Simulation summary

formula, symmetry, system, method, remark, mean density of states in a window of roughly ±0.4 eV centred on EF [states/eV per atom]
molybdenum diboride, P63/mmc, "neutral vacancy on the B sublattice (site 3 of 3), 48 atoms per supercell", r²SCAN, -, 0.284
In2BP2As, I-4m2, -, LAK, -, 0.029
ZrTiN2 (zirconium titanium nitride), P4/mmm, "neutral vacancy on the Ti sublattice, 32 atoms per supercell", GGA-PBE, -, 0.415
RuO2, P42/mnm, "F substituting for O, 25% F", GGA-PBE, -, 0.513
W4Ge3Si5, Cm, "V substituting for W (site 2 of 4), 1 in 12", GGA-PBEsol, -, 0.202
HfTiH4, R-3m, "Zr substituting for Hf, 25% Zr", GGA-PBE, -, 0.396
Si4GeC3, P-43m, "neutral Si vacancy, 32-atom cell", GGA-PBE, -, 0.134
HfNi3, R-3m, -, GGA-PBEsol, -, 0.263
TaMoSe2Te2, P-6m2, -, r2SCAN+rVV10, doubtful, 0.501
corundum-type Ti2O3, R-3c, "Zr substituting for Ti, 25% Zr", GFN1-xTB (tight binding), -, 1.361
Ni3Cu3Sb2 (nickel copper antimonide), P-4m2, "Pb substituting for Sb (next to 8 Cu and 4 Ni), 1-in-8 replacement", GGA-PBEsol, -, 0.539
CoNiCu2Al6 intermetallic, P3m1, -, LDA, -, 0.237